According to r2SCAN on r2SCAN+rVV10 geometries, a Cl atom (bonded to Al of the surface) of reacted HfCl4 (split into Cl3Hf (on Al and O) and Cl (on Al)) on bare amorphous Al2O3 (coverage 0.90 per nm²) (remark: one small patch, and a learned potential made the glass; other products may be lower) has a Bader charge of Cl (ground state) of -0.81 e, a Bader charge of Cl (with the core hole, counting its charge) of -0.01 e and an adsorbate's gain of Bader electrons with the core hole (which overstates the charge transfer) of 0.13.